Computed values

Formula; System; Method; Remark; Result
amorphous oxide with a metal composition of In:Ga:Zn = 2:1:1; "Ga atom (bonded to 4 O; 3.81 Å from the defect) at interstitial H (charge -1; as a hydroxyl; nearest metals Ga at 2.4 Å, In at 2.7 Å, In at 2.7 Å, In at 2.8 Å and In at 2.8 Å)"; LAK on r²SCAN geometries; "such values missed their lab check; a learned potential made the glass; metals trap two of the electrons, and in HSE06 such forms are almost never as stable as charge +1"; NQCC C_Q for Ga-71 -21.0 MHz
a shorted capacitor of polar (Pca21) Hf0.5Zr0.5O2 (001) between Ti-ended TiN(111) electrodes; 6 cation planes thick, ordered alloy, rock-salt TiN strained to fit the film, abrupt single-domain model, polarization counted from cubic fluorite; r²SCAN+rVV10; "not checked against measurements; the film is so thin that its interfaces distort its middle; the film became distorted at an interface"; "zero-field surface-normal polarization of the local structure at mid-thickness (cubic fluorite taken as P = 0) 45.2 μC/cm2; electric displacement at the centre of the film 43.9 μC/cm2; out-of-plane lattice strain in the center of the film relative to bulk under the same in-plane strain 0.3 %"
clean Rh(111) surface; C atom (bonded to 3 F and C) of intact adsorbed CF3COOH, surface concentration Γ = 1.01 nm⁻²; r²SCAN ΔSCF on r²SCAN+rVV10 geometries; its lab check passed, but had no case like this; E_B(C 1s) (E_F = 0, calibrated to one experimental line) 291.04 eV
one Nb atom on free-standing monolayer h-BN with a four-atom hole (one N and its three neighbours) whose 6 rim atoms each carry one H; at the transition state for passing through; r²SCAN+rVV10; -; "out-of-plane distance from the centre plane of the sheet 1.87 Å; Bader charge on the Nb atom 0.45 e; Nb magnetic moment (Hirshfeld) 2.67 μ_B; spin moment of the whole cell (N↑ − N↓) 3 μ_B; nearest-neighbor Nb–H distance 1.90 Å; nearest-neighbor Nb–N distance 2.25 Å"